Simulation summary

According to DD-RSH-CAM, copper incorporated on the yttrium sublattice (Cu_Y) in cubic Y2O3 (substitutional site 8a, coordination number 6 with O ligands, mean bond length at the site 2.28 Å) (remark: a further charge may be stable; this method missed its lab check) has a highest stable charge of 2 e and a lowest stable charge of -2 e.
According to r2SCAN meta-GGA, a Ga atom (with a share of the trapped electrons; neighbours O at 1.86, 1.93 and 1.95 Å; nearest metal Ga at 2.50 Å; 1.68 Å from the defect) at an O vacancy (charge 0; the missing O was bonded to 2 Ga and 1 Zn; nearest metals Ga at 1.3 Å, Ga at 1.7 Å, Zn at 2.3 Å, Ga at 3.1 Å and Zn at 3.1 Å) in amorphous In-Ga-Zn oxide (In:Ga:Zn = 1:3:6) (remark: not checked against measurements; a learned potential made the glass; with the core hole its sign may differ) has an initial-state Ga 1s binding-energy shift (relative to its element's mean in the defect-free film) of 0.07 eV and an initial-state Ga 1s binding-energy shift (relative to the same atom without the defect) of 0.07 eV.
At the r2SCAN+rVV10 level, one Pb atom on free-standing monolayer 1H-WSe2 with one Se vacancy in the upper face (where it lands from below) (remark: this method missed its lab check) shows a height above the sheet's mid-plane of -4.50 Å.
At the r2SCAN meta-GGA level, an In atom (bonded to 5 O at 2.08 to 2.19 Å) in amorphous indium gallium oxide with an atomic In:Ga ratio of 3:1 (melt-quench model no. 1, without defects) (remark: such values missed their lab check, which had only other elements; a learned potential made the glass) shows a quadrupole coupling C_Q of ¹¹⁵In of -157 MHz and a field-gradient asymmetry η of 0.58.
According to ωB97M-V//ωB97X-D3(BJ), the gas-phase dissociative electron attachment e⁻ + MoCpCl(CO) → MoCp(CO) + Cl⁻ (remark: not checked against measurements; a ground state's spin is unsure) has a thermochemical threshold energy at 0 K of 0.94 eV.
According to HSE06 on r2SCAN+rVV10 geometries, charge-compensated Gd-doped tetragonal ZrO2 (P42/nmc) with Gd on 6.25% of cation sites and vacancies on 1.56% of O sites (+3% biaxial strain relative to the polar phase's (111) plane, lowest-energy orientation for this phase, one Zr30Gd2O63 SQS cell) (remark: not checked against measurements; the tetragonal cell is distorted, and is tetragonal only on average; 4f levels left out) has a theoretical band gap (counting any defect levels) of 5.53 eV.
At the transition-state theory on rev-vdW-DF2//r2SCAN+rVV10 level, the reaction H2O(g) → OH* + H* (dissociative adsorption) at neighbouring atoms of two dimers in one row (bare Ge and bare Ge) on clean Si(001)-2×1 (2.36 nm² cell) (remark: r2SCAN+rVV10 missed its lab check on barriers; a state with two lone dangling bonds may have a lower, spin-polarized form; the adsorbed state is at another site) shows a log10 of the rate constant of crossing the barrier in s⁻¹ (from the adsorbed state, 400 °C) of 5.9, a log10 of the rate constant of crossing the barrier in s⁻¹ (from the adsorbed state, 600 °C) of 7.4, a log10 of the rate constant of crossing the barrier in s⁻¹ (from the adsorbed state, 800 °C) of 8.4 and a log10 of the rate constant of crossing the barrier in s⁻¹ (from the adsorbed state, 1000 °C) of 9.0.
At the harmonic transition-state theory on rev-vdW-DF2 level, the reaction Ru(acac)* + O* → Ru(CH3C(O)CHC(CH2)O)* + OH* on Ru(10-11) (acac: acetylacetonate) (remark: this method missed its lab check on barriers; the barrier may be too low, as DFT didn't follow the whole path) shows a log10 of the backward rate constant in s⁻¹ (300 °C, per site at unit coverages) of 4.0.